DFT results

Q: What does r²SCAN ΔSCF on r²SCAN+rVV10 geometries give for a C atom (bonded to 2 H, N and C; one of 4 alike) of intact adsorbed Hf(NEtMe)4 on dehydrated amorphous SiO2 surface exposing strained silicon atoms and bearing 1.4 free OH groups per square nanometer (adsorbed at a surface density of 0.69 × 10¹⁴ per cm²) (remark: not checked against measurements; one small patch, and a learned potential made the glass; the surface is metastable, as it has a lower form; at best metastable, as a reacted form is lower)?
A: The core-level C 1s binding-energy shift (relative to C bonded to 2 H, N and C in gaseous Hf(NEtMe)4) is 0.18 eV, the initial-state part of the C 1s shift (relative to C bonded to 2 H, N and C in gaseous Hf(NEtMe)4) is 0.90 eV and the final-state (screening) part of the C 1s shift (relative to C bonded to 2 H, N and C in gaseous Hf(NEtMe)4) is -0.72 eV.